Computed values

| compound | symmetry | system | functional | remark | result |
|---|---|---|---|---|---|
| amorphous SnO2 | - | one triplet O2 molecule, at one cell's lowest site, centred 2.67 Å from the nearest atom of the undisturbed glass, closest contact O to O 2.63 Å | r2SCAN+rVV10 | not checked against measurements; a learned potential made the glass; the search can miss sites where the gas takes an electron or reacts | binding energy of the dissolved species in the host (free gas as zero, negative if bound) -0.18 eV; ΔZPE of dissolution 0.04 eV |
| titanium monosilicide | Pnma, #62 | Sb at the Si position, chemical-potential range limited by precipitation of the pure elements or by vacancies forming spontaneously, without other compounds as competing phases | DFT-r2SCAN | not checked against measurements | heat of solution of bulk antimony at the Ti-rich limit 0.35 eV; heat of solution of bulk antimony at the Si-rich limit 1.96 eV |
| titanium(IV) carbide | Fm-3m, #225 | Cl trapped at a vacancy of Ti, Cl at Ti vacancy, 5 Ti and 6 C neighbours, host C displaced off lattice sites, vacancy formation included, Cl2 gas and elemental Ti references | r2SCAN+rVV10 on rescaled r2SCAN geometries | not checked against measurements | solution energy E_sol excluding zero-point energy 5.92 eV; energy of solution corrected for zero-point vibrations using r2SCAN frequencies 5.97 eV |
| WC | P-6m2 | Ta on W's site, rich limits set by the pure elements or spontaneous vacancies, ignoring other compounds | optB86b-vdW on r2SCAN geometries | not checked against measurements | heat of solution of bulk tantalum at the W-rich limit -0.16 eV; heat of solution of bulk tantalum at the C-rich limit -0.65 eV |
| vanadium(III) nitride | P-6m2, #187 | Mn in an interstitial position | RPBE on r2SCAN geometries | not checked against measurements | solution energy of Mn relative to bulk Mn 7.43 eV |
| Ti2AlC | P63/mmc, #194 | Fe in an interstitial position | PBEsol on r2SCAN geometries | not checked against measurements | solution energy of Fe relative to bulk Fe 1.28 eV |
| tungsten hemicarbide | P-31m, #162 | F trapped at a vacancy of C, most favorable of the nonequivalent C sites, F surrounded by 6 W and 1 C, counting the cost of creating the vacancy, chemical potentials of F from gaseous F2 and of C from its elemental phase | DFT-r2SCAN | not checked against measurements | solution energy E_sol excluding zero-point energy -0.10 eV; heat of solution with zero-point correction -0.09 eV |
| iridium(IV) oxide | P42/mnm, #136 | Co at the O position | PBEsol on r2SCAN geometries | not checked against measurements | E_sol(Co) vs. bulk Co and O2 5.16 eV |
| an extra Ni atom in organosilicate glass (SiCOH) with CH2 as a quarter of its bridges | - | charge +2, Fermi level at mid-gap, mean over cells' lowest sites | DD-PBE0 on r2SCAN geometries | not checked against measurements; the glass is a bond-switching model | E_sol (ref. free Ni atom) 0.28 eV |
| an extra Mo atom in hydrogenated amorphous silicon nitride (SiN:H) with 20% H | - | charge +1, Fermi level at mid-gap, mean over cells' lowest sites | PBEsol on r2SCAN geometries | not checked against measurements; the glass is a bond-switching model | solution energy relative to bulk Mo 2.94 eV; E_sol (ref. free Mo atom) -4.17 eV |
| Mo2C | Pbcn | B trapped at a vacancy of C, B next to 6 Mo, including the vacancy's formation, B taken from α-rhombohedral B, removed C referred to the pure element | r2SCAN+rVV10 on rescaled r2SCAN geometries | not checked against measurements | solution energy E_sol excluding zero-point energy -0.02 eV |
| hafnium metal | P63/mmc, #194 | substitutional Ni impurity | PBEsol on r2SCAN geometries | not checked against measurements | solution energy of Ni relative to bulk Ni 0.50 eV |
| excess Sc atom in non-crystalline Si2N2O | - | charge +2, Fermi level at the gap centre, ⟨lowest-energy site⟩ averaged over the simulation cells | DFT-r2SCAN | not checked against measurements; a learned potential made the glass; charge or spin leaves the guest in some cells; the guest binds to a flaw of the glass in some cells; the glass settled further in some cells | solution energy relative to bulk Sc -0.01 eV; E_sol (ref. free Sc atom) -4.02 eV |
| platinum dialuminide | Fm-3m, #225 | Pd at the Pt position | DFT-r2SCAN | not checked against measurements | solution energy of Pd relative to bulk Pd and bulk Pt 1.00 eV |
| RhSi | Pnma | Ge on Si's site, rich limits set by the pure elements or spontaneous vacancies, ignoring other compounds | optB86b-vdW on r2SCAN geometries | not checked against measurements | heat of solution of bulk germanium at the Rh-rich limit -0.99 eV; heat of solution of bulk germanium at the Si-rich limit 0.57 eV |
| an extra Be atom in amorphous Ni50Zr50 | - | relaxed from the largest voids, mean over sites | PBEsol on r2SCAN geometries | not checked against measurements; a learned potential made the glass | solution energy relative to bulk Be -0.09 eV |
| Ni3Si | Pm-3m | Ru on Ni's site, rich limits set by the pure elements or spontaneous vacancies, ignoring other compounds | RPBE on r2SCAN geometries | not checked against measurements | heat of solution of bulk ruthenium at the Ni-rich limit 0.78 eV; heat of solution of bulk ruthenium at the Si-rich limit 0.21 eV |
| HfB2 | P6/mmm | Os on B's site, rich limits set by the pure elements or spontaneous vacancies, ignoring other compounds | optB86b-vdW on r2SCAN geometries | not checked against measurements; may not be converged with the cell's size | heat of solution of bulk osmium at the Hf-rich limit 5.34 eV; heat of solution of bulk osmium at the B-rich limit 6.90 eV |
| dipalladium silicide | P-62m, #189 | Ru at the Si position, most stable of the symmetry-inequivalent sites, chemical-potential limits from the pure elements or the onset of spontaneous vacancies, other compounds neglected | RPBE on r2SCAN geometries | not checked against measurements | heat of solution of bulk ruthenium at the Pd-rich limit 1.27 eV; heat of solution of bulk ruthenium at the Si-rich limit 3.26 eV |
| titanium disilicide | Fddd, #70 | I trapped at a vacancy of Ti, I coordinated by 4 Ti and 10 Si, one Si displaced from its site onto the Ti sublattice, vacancy formation energy included, I from HI with H2 as by-product, removed Ti referenced to elemental Ti | r2SCAN+rVV10 on rescaled r2SCAN geometries | not checked against measurements | solution energy E_sol excluding zero-point energy 6.45 eV; energy of solution corrected for zero-point vibrations using r2SCAN frequencies 6.47 eV |
| IrSi | Pnma | Mg on Ir's site, rich limits set by the pure elements or spontaneous vacancies, ignoring other compounds | optB86b-vdW on r2SCAN geometries | not checked against measurements | heat of solution of bulk magnesium at the Ir-rich limit 0.54 eV; heat of solution of bulk magnesium at the Si-rich limit -0.76 eV |
| an extra Rh atom in amorphous La2O3 | - | charge +1, Fermi level at mid-gap, mean over cells' lowest sites | DFT-r2SCAN | not checked against measurements; a learned potential made the glass; the glass settled further in some cells | solution energy relative to bulk Rh 1.01 eV; E_sol (ref. free Rh atom) -4.39 eV |
| Ti2AlN | P63/mmc | O trapped at a vacancy of N, O next to 6 Ti, including the vacancy's formation, O taken from O2 gas, removed N referred to the pure element | DFT-r2SCAN | not checked against measurements | solution energy E_sol excluding zero-point energy -1.25 eV; heat of solution with zero-point correction -1.21 eV |
| TaSi2 | P6222 | Cr on Si's site | optB86b-vdW on r2SCAN geometries | not checked against measurements | solution energy of Cr relative to bulk Cr and bulk Si 1.73 eV |
| elemental ruthenium | P63/mmc, #194 | substitutional Be impurity | optB86b-vdW on r2SCAN geometries | not checked against measurements | solution energy of Be relative to bulk Be 0.54 eV |
| excess Sb atom in a SiC:H dielectric with 42% H | - | charge -1, Fermi level at the gap centre, ⟨lowest-energy site⟩ averaged over the simulation cells | PBEsol on r2SCAN geometries | not checked against measurements; the glass is a bond-switching model | solution energy relative to bulk Sb 2.14 eV; E_sol (ref. free Sb atom) -0.96 eV |
| single Pt atom inserted into an amorphous SiCN:H network with 39 at.% H | - | charge +1, Fermi level at the gap centre, ⟨lowest-energy site⟩ averaged over the simulation cells | r2SCAN+rVV10 on r2SCAN geometries | not checked against measurements; the glass is a bond-switching model | solution energy relative to bulk Pt 2.45 eV; E_sol (ref. free Pt atom) -3.66 eV |
| NbSi2 | P6222 | Ir on Nb's site, rich limits set by the pure elements or spontaneous vacancies, ignoring other compounds | PBEsol on r2SCAN geometries | not checked against measurements | heat of solution of bulk iridium at the Nb-rich limit 1.19 eV; heat of solution of bulk iridium at the Si-rich limit -0.79 eV |
| divanadium nitride | P-31m, #162 | Sn at the N position, most stable of the symmetry-inequivalent sites, chemical-potential limits from the pure elements or the onset of spontaneous vacancies, other compounds neglected | DFT-r2SCAN | not checked against measurements | heat of solution of bulk tin at the V-rich limit 5.92 eV; heat of solution of bulk tin at the N-rich limit 9.21 eV |
| Ni2Si | Pnma | Hf on Si's site, rich limits set by the pure elements or spontaneous vacancies, ignoring other compounds | RPBE on r2SCAN geometries | not checked against measurements | heat of solution of bulk hafnium at the Ni-rich limit -0.60 eV; heat of solution of bulk hafnium at the Si-rich limit 0.94 eV |
| extra scandium atom in fluorosilicate glass (SiOF) with F content of 7% | - | q = 0, ensemble mean over amorphous models, lowest-energy site in each | DD-PBE0 on r2SCAN geometries | not checked against measurements; the glass is a bond-switching model | E_sol (ref. free Sc atom) -2.33 eV |
| zirconium disilicide | Cmcm, #63 | Mo at the Zr position | PBEsol on r2SCAN geometries | not checked against measurements | solution energy of Mo relative to bulk Mo and bulk Zr 2.18 eV |